Calculated properties

## the reaction Ir(CH2CHCH2)(CO)3* + O* → Ir(CH2CHCH)(CO)3* + OH* on Ir(100)
harmonic transition-state theory on RPBE//rev-vdW-DF2 results
log10 k_fwd (s⁻¹ per site, unit coverages) at 200 °C: 0.9
log10 k_fwd (s⁻¹ per site, unit coverages) at 300 °C: 3.0
log10 k_fwd (s⁻¹ per site, unit coverages) at 400 °C: 4.6
lg(k_rev/s⁻¹) at 300 °C, site-normalised, unit coverages: -1.4

## reaction iPr-dad* → CH3CH(CH3)NCHCNCH(CH3)CH3* + H* on Co/Si-terminated CoSi2(110), iPr-dad: 1,4-diisopropyl-1,4-diazabutadiene
harmonic transition-state theory on rev-vdW-DF2 results
remark: this method missed its lab check on barriers
log10(k_f/s⁻¹) at 200 °C: 10.2
log10(k_f/s⁻¹) at 300 °C: 10.8
log10(k_f/s⁻¹) at 400 °C: 11.2
lg(k_rev/s⁻¹) at 300 °C, site-normalised, unit coverages: 8.2
base-10 logarithm of the reactive sticking coefficient at 300 °C: 0.0

## reaction RhCp(CO)2* → Rh(cyclo[CCHCHCHCH])(CO)2* + H* on Rh(100)
harmonic transition-state theory on r²SCAN+rVV10//rev-vdW-DF2 results
remark: the same calculation in rev-vdW-DF2 missed its lab check on barriers; an adsorbate's ring lies on the surface, and has nearly left its metal
log10(k_f/s⁻¹) at 200 °C: 9.2
log10(k_f/s⁻¹) at 300 °C: 9.9
log10(k_f/s⁻¹) at 400 °C: 10.5
lg(k_rev/s⁻¹) at 300 °C, site-normalised, unit coverages: 2.7

## dissociation of adsorbed SiCl₄ into adsorbed SiCl₃ and adsorbed Cl on the Si-terminated (011) surface of PtSi (b < a < c setting) precovered with 5.1 F per nm², 1.58 nm² cell
harmonic transition-state theory on r²SCAN+rVV10//rev-vdW-DF2 results
remark: the same calculation in rev-vdW-DF2 missed its lab check on clean surfaces' barriers; the surface itself rearranges; the layer rearranges into a higher form than its reference, and a lower one may exist; may be too fast, as any rise to the separated fragments isn't counted
log10(k_f/s⁻¹) at 200 °C: -10.3
log10(k_f/s⁻¹) at 300 °C: -6.3
log10(k_f/s⁻¹) at 400 °C: -3.6
log10 of the reactive sticking coefficient at 300 °C, neglecting site blocking by the layer: -18.6

## elementary step CH₃C(O)₂CHC(CH₃)O* + * → CH₃C(CH)O* + CH₃C(O)O* on Pt(111)
harmonic transition-state theory on r²SCAN+rVV10//rev-vdW-DF2 results
remark: the same calculation in rev-vdW-DF2 missed its lab check on barriers
log10(k_f/s⁻¹) at 200 °C: 11.5
log10(k_f/s⁻¹) at 300 °C: 11.8
log10(k_f/s⁻¹) at 400 °C: 12.0
lg(k_rev/s⁻¹) at 300 °C, site-normalised, unit coverages: -3.8

## reaction Cu(hfac)* → Cu(CF3C(O)CC(CF3)O)* + H* on Al/Cu-terminated θ-CuAl2(101), hfac: hexafluoroacetylacetonate
harmonic transition-state theory on optB88-vdW//rev-vdW-DF2 results
remark: the same calculation in rev-vdW-DF2 missed its lab check on barriers; the barrier may be too low, as DFT didn't follow the whole path
log10(k_f/s⁻¹) at 200 °C: -5.6
log10(k_f/s⁻¹) at 300 °C: -2.3
log10(k_f/s⁻¹) at 400 °C: 0.1
lg(k_rev/s⁻¹) at 300 °C, site-normalised, unit coverages: 1.5

## reaction Ru(Me-amd)2(CO)2* → Ru(Me-amd)2(CO)* + CO* on Ru(0001) precovered with 1.3 Me-amd per nm², 1.59 nm² cell, Me-amd: N,N'-dimethylacetamidinate
harmonic transition-state theory on RPBE//rev-vdW-DF2 results
remark: the search may have missed a lower arrangement of the layer; may be too fast, as any rise to the separated fragments isn't counted
log10(k_f/s⁻¹) at 200 °C: 11.3
log10(k_f/s⁻¹) at 300 °C: 11.7
log10(k_f/s⁻¹) at 400 °C: 12.0
log10 of the reactive sticking coefficient at 300 °C, neglecting site blocking by the layer: -13.1

## the reaction Al(C2H5)2Cl* → Al(C2H5)Cl* + C2H5* on Al-terminated NiAl(100)
harmonic transition-state theory on RPBE//rev-vdW-DF2 results
log10(k_f/s⁻¹) at 200 °C: 11.0
log10(k_f/s⁻¹) at 300 °C: 11.3
log10(k_f/s⁻¹) at 400 °C: 11.5
lg(k_rev/s⁻¹) at 300 °C, site-normalised, unit coverages: 4.4
base-10 logarithm of the reactive sticking coefficient at 300 °C: 0.0

## fragmentation of adsorbed SiH₃Cl into adsorbed SiH₂Cl and one hydrogen adatom on the Si-terminated (111) face of C54 TiSi₂ precovered with iodine at an areal density of 5.9 atoms/nm², 1.36 nm² cell
harmonic transition-state theory on r²SCAN+rVV10//rev-vdW-DF2 results
remark: the same calculation in rev-vdW-DF2 missed its lab check on clean surfaces' barriers; the layer has a lower arrangement that the search missed; the saddle has no imaginary mode on a rigid slab; the surface itself rearranges; the layer rearranges into a higher form than its reference, and a lower one may exist
log10(k_f/s⁻¹) at 200 °C: 6.5
log10(k_f/s⁻¹) at 300 °C: 7.2
log10(k_f/s⁻¹) at 400 °C: 7.7

## surface reaction CH₃CH(CH₃)OH_ads → CH₃C(CH₃)OH_ads + H_ads on Mo(110) with 5.3 × 10¹⁴ cm⁻² of preadsorbed I, 1.12 nm² cell
harmonic transition-state theory on optB88-vdW//rev-vdW-DF2 results
remark: the same calculation in rev-vdW-DF2 missed its lab check on clean surfaces' barriers; the layer rearranges into a higher form than its reference, and a lower one may exist; may be too fast, as any rise to the separated fragments isn't counted
log10(k_f/s⁻¹) at 200 °C: -5.1
log10(k_f/s⁻¹) at 300 °C: -2.1
log10(k_f/s⁻¹) at 400 °C: 0.1
log10 of the reactive sticking coefficient at 300 °C, neglecting site blocking by the layer: -12.5

## the reaction Ni(CH2CHCH2)(Cp)* → Ni(CH2CHCH2)* + (Cp)* on Ni/Si-terminated NiSi(111) precovered with 1.7 CH2CHCH2 per nm², 1.16 nm² cell
harmonic transition-state theory on optB88-vdW//rev-vdW-DF2 results
remark: the same calculation in rev-vdW-DF2 missed its lab check on clean surfaces' barriers; no saddle, and the path may rise further; may be too fast, as any rise to the separated fragments isn't counted
log10(k_f/s⁻¹) at 200 °C: 8.6
log10(k_f/s⁻¹) at 300 °C: 9.1
log10(k_f/s⁻¹) at 400 °C: 9.5
log10 of the reactive sticking coefficient at 300 °C, neglecting site blocking by the layer: 0.0

## N(CH₃)₂ group transfer from adsorbed Al(N(CH₃)₂)F₂ to the Al-terminated Ni₂Al₃(101̄1) surface leaving adsorbed AlF₂
harmonic transition-state theory on r²SCAN+rVV10//rev-vdW-DF2 results
remark: the same calculation in rev-vdW-DF2 missed its lab check on barriers; the barrier may be far too high, as the path may not begin at the reactant's lowest pose
log10(k_f/s⁻¹) at 200 °C: 2.0
log10(k_f/s⁻¹) at 300 °C: 3.9
log10(k_f/s⁻¹) at 400 °C: 5.3
lg(k_rev/s⁻¹) at 300 °C, site-normalised, unit coverages: 7.7
base-10 logarithm of the reactive sticking coefficient at 300 °C: 0.0

## SiH₂I₂* → SiH₂I* + I* on Co/Si-terminated CoSi(100) with 1.9 Cp/nm² preadsorbed, 1.56 nm² cell
harmonic transition-state theory on optB88-vdW//rev-vdW-DF2 results
remark: the same calculation in rev-vdW-DF2 missed its lab check on clean surfaces' barriers; it may split as it lands; the barrier may be too high, as the path starts above the reactants' lowest state
log10(k_f/s⁻¹) at 200 °C: 5.8
log10(k_f/s⁻¹) at 300 °C: 7.0
log10(k_f/s⁻¹) at 400 °C: 7.8

## SiH₃N(CH₃)₂* → SiH₂N(CH₃)₂* + H* on the Si-terminated Mo₃Si(110) surface with 3.7 N(CH₃)₂/nm² preadsorbed, 1.35 nm² cell
harmonic transition-state theory on optB88-vdW//rev-vdW-DF2 results
remark: the same calculation in rev-vdW-DF2 missed its lab check on clean surfaces' barriers; the layer rearranges into a higher form than its reference, and a lower one may exist; the search may have missed a lower arrangement of the layer; may be too fast, as any rise to the separated fragments isn't counted
log10(k_f/s⁻¹) at 200 °C: 11.9
log10(k_f/s⁻¹) at 300 °C: 12.1
log10(k_f/s⁻¹) at 400 °C: 12.4

## the reaction Sc(Me-amd)Cp2* → Sc(CH3NC(CH3)NCH2)Cp2* + H* on Al/Sc-terminated Al3Sc(111) precovered with 3.4 C2H5 per nm², 2.03 nm² cell, Me-amd: N,N'-dimethylacetamidinate
harmonic transition-state theory on optB88-vdW//rev-vdW-DF2 results
remark: the same calculation in rev-vdW-DF2 missed its lab check on clean surfaces' barriers; may be too fast, as any rise to the separated fragments isn't counted
log10(k_f/s⁻¹) at 200 °C: 0.6
log10(k_f/s⁻¹) at 300 °C: 2.6
log10(k_f/s⁻¹) at 400 °C: 4.1
log10 of the reactive sticking coefficient at 300 °C, neglecting site blocking by the layer: -7.7

## adsorbed CH₃NH → adsorbed CH₃N + adsorbed H on η2-CuAl(001) with Al/Cu termination, lattice axes labelled so that b < c < a
harmonic transition-state theory on r²SCAN+rVV10//rev-vdW-DF2 results
remark: the same calculation in rev-vdW-DF2 missed its lab check on barriers
log10(k_f/s⁻¹) at 200 °C: -1.2
log10(k_f/s⁻¹) at 300 °C: 1.4
log10(k_f/s⁻¹) at 400 °C: 3.3
lg(k_rev/s⁻¹) at 300 °C, site-normalised, unit coverages: 7.1

## the reaction Al(CH3)3* + NiCl2* → Al(CH3)3Cl* + NiCl* on Ni(111)
harmonic transition-state theory on optB88-vdW//rev-vdW-DF2 results
remark: the same calculation in rev-vdW-DF2 missed its lab check on barriers; only an estimate, as no saddle converged
log10 k_fwd (s⁻¹ per site, unit coverages) at 200 °C: 6.7
log10 k_fwd (s⁻¹ per site, unit coverages) at 300 °C: 7.5
log10 k_fwd (s⁻¹ per site, unit coverages) at 400 °C: 8.1

## reaction Co(tmeda)* → Co(CH3N(CH2)CH2CH2N(CH3)CH3)* + H* on Al/Co-terminated CoAl(110) precovered with 5.5 AlCl per nm², 0.91 nm² cell, tmeda: tetramethylethylenediamine
harmonic transition-state theory on r²SCAN+rVV10//rev-vdW-DF2 results
remark: the same calculation in rev-vdW-DF2 missed its lab check on clean surfaces' barriers; the energy of spin polarization is rev-vdW-DF2's; an adsorbed state may be short-lived; the slab's lower magnetic state isn't used
log10(k_f/s⁻¹) at 200 °C: 4.6
log10(k_f/s⁻¹) at 300 °C: 5.9
log10(k_f/s⁻¹) at 400 °C: 6.9
lg(k_rev/s⁻¹) at 300 °C, site-normalised, unit coverages: 1.3

## elementary step RuH(PF₃)₂* → RuH(PF₃)* + PF₃* on Ru/Si-terminated RuSi(110) in the CsCl structure, precovered with 12.3 Si nm⁻², 0.97 nm² cell
harmonic transition-state theory on r²SCAN+rVV10//rev-vdW-DF2 results
remark: the same calculation in rev-vdW-DF2 missed its lab check on clean surfaces' barriers; the surface itself rearranges
log10(k_f/s⁻¹) at 200 °C: 0.4
log10(k_f/s⁻¹) at 300 °C: 2.7
log10(k_f/s⁻¹) at 400 °C: 4.3
lg(k_rev/s⁻¹) at 300 °C, site-normalised, unit coverages: 5.2

## the reaction CH2* → CH* + H* on Al/Ir-terminated IrAl(110) precovered with 5.9 Al(CH3) per nm², 1.02 nm² cell
harmonic transition-state theory on optB88-vdW//rev-vdW-DF2 results
remark: the same calculation in rev-vdW-DF2 missed its lab check on clean surfaces' barriers; the layer rearranges into a higher form than its reference, and a lower one may exist; may be too fast, as any rise to the separated fragments isn't counted
log10(k_f/s⁻¹) at 200 °C: 5.9
log10(k_f/s⁻¹) at 300 °C: 7.2
log10(k_f/s⁻¹) at 400 °C: 8.1

## the reaction Mo(NH)(PF3)4* → Mo(NH)(PF3)3* + PF3* on Mo/N-terminated β-Mo2N(001)
harmonic transition-state theory on r²SCAN+rVV10//rev-vdW-DF2 results
remark: the same calculation in rev-vdW-DF2 missed its lab check on barriers; a bond is so stretched that an adsorbate may be little more than its pieces; further bonds break past the saddle
log10(k_f/s⁻¹) at 200 °C: 12.5
log10(k_f/s⁻¹) at 300 °C: 12.5
log10(k_f/s⁻¹) at 400 °C: 12.5

## dissociation of (CH₃)₃CNH₂* into (CH₃)₃CNH* and H* on the Al-terminated Al₃Ta(110) surface precovered with 17.2 Al atoms/nm², 1.4 nm² cell
harmonic transition-state theory on RPBE//rev-vdW-DF2 results
log10(k_f/s⁻¹) at 200 °C: 2.3
log10(k_f/s⁻¹) at 300 °C: 4.2
log10(k_f/s⁻¹) at 400 °C: 5.6
lg(k_rev/s⁻¹) at 300 °C, site-normalised, unit coverages: 2.5
base-10 logarithm of the reactive sticking coefficient at 300 °C: -11.2

## Ta(CH₃)₃Cl₂* → Ta(CH₂)(CH₃)₂Cl₂* + H* on the Si-terminated TaSi₂(101̄2) surface with 6.5 CH₃/nm² preadsorbed, 1.53 nm² cell
harmonic transition-state theory on rev-vdW-DF2 results
remark: this method missed its lab check on clean surfaces' barriers; the surface itself rearranges; the layer rearranges into a higher form than its reference, and a lower one may exist; a lower path, on which other bonds change too, may exist; may be too fast, as any rise to the separated fragments isn't counted
log10(k_f/s⁻¹) at 200 °C: -7.8
log10(k_f/s⁻¹) at 300 °C: -5.1
log10(k_f/s⁻¹) at 400 °C: -3.1
log10 of the reactive sticking coefficient at 300 °C, neglecting site blocking by the layer: -18.6

## Al(N(CH₃)₂)2F* → Al(N(CH₃)₂)2* + F* step on Al-terminated ZrAl₃(110) in the D0₂₃ (tI16) structure
harmonic transition-state theory on optB88-vdW//rev-vdW-DF2 results
remark: the same calculation in rev-vdW-DF2 missed its lab check on barriers
log10(k_f/s⁻¹) at 200 °C: 7.1
log10(k_f/s⁻¹) at 300 °C: 8.2
log10(k_f/s⁻¹) at 400 °C: 8.9
lg(k_rev/s⁻¹) at 300 °C, site-normalised, unit coverages: 10.7
base-10 logarithm of the reactive sticking coefficient at 300 °C: 0.0

## reaction AlCl3* → AlCl2* + Cl* on Al-terminated RuAl(100) precovered with 1.9 tmm per nm², 1.07 nm² cell, tmm: trimethylenemethane
harmonic transition-state theory on rev-vdW-DF2 results
remark: this method missed its lab check on clean surfaces' barriers; the saddle has no imaginary mode on a rigid slab; the saddle is mainly another motion than the bond's breaking; may be too fast, as any rise to the separated fragments isn't counted
log10(k_f/s⁻¹) at 200 °C: 1.5
log10(k_f/s⁻¹) at 300 °C: 3.4
log10(k_f/s⁻¹) at 400 °C: 4.8
log10 of the reactive sticking coefficient at 300 °C, neglecting site blocking by the layer: 0.0

## surface step Si(CH₃)₂(N(C(CH₃)(NCH₃))(CH₃))* → Si(CH₃)₂* + Me-amd* on Co(0001), Me-amd: N,N'-dimethylacetamidinate
harmonic transition-state theory on RPBE//rev-vdW-DF2 results
log10(k_f/s⁻¹) at 200 °C: 9.4
log10(k_f/s⁻¹) at 300 °C: 10.1
log10(k_f/s⁻¹) at 400 °C: 10.5
lg(k_rev/s⁻¹) at 300 °C, site-normalised, unit coverages: 6.5

## the reaction SiCl4* → SiCl3* + Cl* on Si-terminated tetragonal WSi2(112) precovered with 2.4 O per nm², 1.24 nm² cell
harmonic transition-state theory on r²SCAN+rVV10//rev-vdW-DF2 results
remark: the same calculation in rev-vdW-DF2 missed its lab check on clean surfaces' barriers; the layer rearranges into a lower form than its reference; the layer has a lower arrangement that the search missed; counts from the reactant's rearranged layer; the top may be too high, as its layer is in a higher form than the reactant's
log10(k_f/s⁻¹) at 200 °C: 1.8
log10(k_f/s⁻¹) at 300 °C: 3.7
log10(k_f/s⁻¹) at 400 °C: 5.0

## elementary step Si₃H₈* + Cl* → SiH₃SiH₂SiH₂* + HCl* on HfSi(210) with Si termination (b < c < a setting)
harmonic transition-state theory on RPBE//rev-vdW-DF2 results
remark: an adsorbate has partly split; a reactant or product has no intact minimum
log10 k_fwd (s⁻¹ per site, unit coverages) at 200 °C: -5.9
log10 k_fwd (s⁻¹ per site, unit coverages) at 300 °C: -2.5
log10 k_fwd (s⁻¹ per site, unit coverages) at 400 °C: 0.0

## Ti(CH₃)Cl₃(a) → Ti(CH₂)Cl₃(a) + H(a) on Ti₅Si₃(0001)-Si/Ti
harmonic transition-state theory on r²SCAN+rVV10//rev-vdW-DF2 results
remark: the same calculation in rev-vdW-DF2 missed its lab check on barriers; run without spin, with rev-vdW-DF2's change with spin added; the program warned about an electronic state; it probably has a faster way to split
log10(k_f/s⁻¹) at 200 °C: 9.0
log10(k_f/s⁻¹) at 300 °C: 9.5
log10(k_f/s⁻¹) at 400 °C: 9.9
lg(k_rev/s⁻¹) at 300 °C, site-normalised, unit coverages: -2.5
base-10 logarithm of the reactive sticking coefficient at 300 °C: 0.0

## conversion of adsorbed Hf(NH)F₄ to adsorbed Hf(HF)NF₃ on the Hf/N-terminated HfN(100) surface
harmonic transition-state theory on RPBE//rev-vdW-DF2 results
remark: no saddle, and the path may rise further
log10(k_f/s⁻¹) at 200 °C: -21.1
log10(k_f/s⁻¹) at 300 °C: -14.9
log10(k_f/s⁻¹) at 400 °C: -10.5
log₁₀ of the backward rate constant k_b (s⁻¹) at 300 °C: 9.1

## reaction TaH(NH3)Cp2* → Ta(NH3)Cp2* + H* on N-terminated ε-TaN(10-11)
harmonic transition-state theory on RPBE//rev-vdW-DF2 results
remark: an adsorbate's ring lies on the surface, and has nearly left its metal; the barrier may be far too high, as the path may not begin at the reactant's lowest pose
log10(k_f/s⁻¹) at 200 °C: 5.3
log10(k_f/s⁻¹) at 300 °C: 6.5
log10(k_f/s⁻¹) at 400 °C: 7.4